| crystal | space group | system | theory | result |
|---|---|---|---|---|
| BeV4O9 | No. 85 | - | r2SCANh | theoretical least direct gap 2.45 eV; density 3.81 g/cm³; energy above competing phases 83 meV/atom |
| Ag3NSeO3 | No. 161 | - | HSE | theoretical least direct gap 2.23 eV; density 6.14 g/cm³; energy above competing phases 334 meV/atom |
| ZnMn3S4 | No. 31 | - | HSE | theoretical least direct gap 3.50 eV |
| VMoF8 | No. 14 | - | r2SCAN+U+rVV10 | theoretical least direct gap 1.50 eV |
| BaYAuTeSe2 | No. 12 | - | r2SCAN+rVV10 | theoretical least direct gap 0.92 eV |
| CaAgVO4 | No. 2 | no spin | r2SCAN+U | theoretical least direct gap 2.10 eV |
| SnS6 | No. 2 | - | HSE | theoretical least direct gap 1.61 eV |
| LaMg2AsS5 | P-1 | - | r2SCAN+rVV10 | theoretical least direct gap 1.96 eV |
| ZnGeF4 | No. 4 | - | r²SCAN | theoretical least direct gap 4.89 eV |
| Cs2MnS2 | Ibam | - | HSE | theoretical least direct gap 3.59 eV; density 3.82 g/cm³; energy above competing phases -44 meV/atom |
| MgScTaO5 | No. 2 | - | r2SCAN+U | theoretical least direct gap 4.67 eV |
| Mg7Zn2Fe21O39N | P1 | - | HSE | theoretical least direct gap 2.14 eV |
| La2MgNiO5 | No. 11 | - | r2SCAN+U | theoretical least direct gap 3.20 eV |
| SrBiCoSbO6 | No. 7 | - | r2SCAN+U | theoretical least direct gap 3.30 eV |
| Ba2AgTaO5 | No. 139 | - | r²SCAN | theoretical least direct gap 1.18 eV |
| W3Se2S14 | P1 | - | r2SCAN+D4 | theoretical least direct gap 1.23 eV |